## intermetallic Ce3Sn in Pm-3m, cubic
DFT-r2SCAN results
sizes of spin moments (with spin-orbit coupling, Ce): 1.35 μB
net spin moment (with spin-orbit coupling): 4.93 μB per formula unit

## thallium europium sulfide (TlEu2S3) in P-3m1, trigonal
r²SCAN+rVV10 results
sizes of spin moments (with spin-orbit coupling, Eu): 6.46 μB

## Ba2CmWO6 in C2/m
r²SCAN+U results
sizes of spin moments (with spin-orbit coupling, Cm): 6.11 μB
sizes of spin moments (with spin-orbit coupling, W): 0.41 μB

## C10H40Mn2N10S6Sn2 in P-1, triclinic
r²SCAN+rVV10 results
sizes of spin moments (with spin-orbit coupling, Mn): 4.24 μB

## francium molybdenum chloride (FrMoCl6) in C2/c, monoclinic
r²SCAN+U+rVV10 results
sizes of spin moments (with spin-orbit coupling, Mo): 0.77 μB
net spin moment (with spin-orbit coupling): 1.00 μB per formula unit

## ordered Sr2CuW0.5Mo0.5O6 in P4/m, tetragonal
DFT-r2SCAN results
sizes of spin moments (with spin-orbit coupling, Cu): 0.67 μB

## sodium chromium tin selenide (Na2Cr2SnSe6) in C2/m, monoclinic
DFT-r2SCAN results
sizes of spin moments (with spin-orbit coupling, Cr): 2.91 μB

## thallium copper tin sulfide (Tl2CuSnS4) in I-4, tetragonal
r²SCAN+rVV10 results
sizes of spin moments (with spin-orbit coupling, Cu): 0.35 μB

## intermetallic HfTiAg in P4/nmm, tetragonal
DFT-r2SCAN results
sizes of spin moments (with spin-orbit coupling, Ti): 0.38 μB

## intermetallic Hf2Zr4Ti in C2/m, monoclinic
DFT-r2SCAN results
sizes of spin moments (with spin-orbit coupling, Ti): 0.81 μB

## chromium protactinium osmium oxide (CrPaOsO6) in P-31c, trigonal
r²SCAN+U results
sizes of spin moments (with spin-orbit coupling, Cr): 2.38 μB
sizes of spin moments (with spin-orbit coupling, Os): 0.90 μB
net spin moment (with spin-orbit coupling): 1.11 μB per formula unit

## Na3LaPu2Te6 in C2/m
r²SCAN+rVV10 results
sizes of spin moments (with spin-orbit coupling, Pu): 4.79 μB
net spin moment (with spin-orbit coupling): 9.74 μB per formula unit

## intermetallic CoPd2Au in P4/mmm, tetragonal
DFT-r2SCAN results
sizes of spin moments (with spin-orbit coupling, Co): 2.25 μB
sizes of spin moments (with spin-orbit coupling, Pd): 0.26 μB
net spin moment (with spin-orbit coupling): 2.61 μB per formula unit

## Fr4CoO3 in P-1
r²SCAN+U+rVV10 results
sizes of spin moments (with spin-orbit coupling, Co): 2.34 μB
sizes of spin moments (with spin-orbit coupling, O): 0.12 μB

## CoPt12In3 in P4/mmm
DFT-r2SCAN results
sizes of spin moments (with spin-orbit coupling, Co): 2.36 μB
net spin moment (with spin-orbit coupling): 3.24 μB per formula unit

## intermetallic ZrCoIrAl in F-43m, cubic
DFT-r2SCAN results
sizes of spin moments (with spin-orbit coupling, Co): 1.48 μB